Calculated properties

Zn$_5$Ag$_4$ in I4/mmm, tetragonal | GGA-PBEsol | lowest optical phonon at the zone centre (negative if imaginary) 81.20 cm⁻¹
AgCu9 in P4/mmm, (110) surface, 3.7 Å film | r²SCAN+D3(BJ)-ATM (remark: doubtful) | density of states within about 0.2 eV of the Fermi level 0.221 states/eV per atom
PtNi$_5$CoFe in Immm, orthorhombic | r²SCAN | density of states within about 0.4 eV of the Fermi level 0.814 states/eV per atom | spin polarisation near the Fermi level -65.68 % | shear modulus (Hill average) 104.8 GPa | Young's modulus (Hill average) 270.6 GPa | largest spin moment on one atom 3.289 μB | energy of mixing from FeCoPt6 and FeCoNi6 in the Fm-3m structure -7.317 meV/atom
PtZrSSe$_3$ in Pm, monoclinic, ultrathin sheet, 1 monolayer | rVV10 (remark: doubtful) | hole mass (harmonic mean over directions) 0.369 m_e